Calculated properties

crystal, symmetry, functional, result
Zr12RhIn3, P4/mmm, r2SCAN, occupation n_5p per In atom 2.5; occupied In 5p band center relative to the Fermi level -2.29 eV
Ga2Mn3O8, "C2/m, monoclinic", r2SCAN+U, single-crystal elastic constant C11 210 GPa; single-crystal elastic constant C12 67.6 GPa; single-crystal elastic constant C13 50.0 GPa; single-crystal elastic constant C22 371 GPa; single-crystal elastic constant C23 85.0 GPa; single-crystal elastic constant C33 192 GPa
ClO4PSn2, "Ama2, orthorhombic", HSE06, "calculated lowest direct bandgap 3.54 eV; calculated band-gap energy (incl. SOC) 3.48 eV; calculated direct gap Eg,dir with spin-orbit coupling included 3.51 eV"
Ge2PaTe6Tl3, "C2/m, monoclinic", r2SCAN+rVV10, energy above the ground-state hull 12 meV/atom; cohesive energy Ec 3.54 eV/atom; ρ_calc 7.45 g/cm3; formation enthalpy with spin-orbit coupling -0.423 eV/atom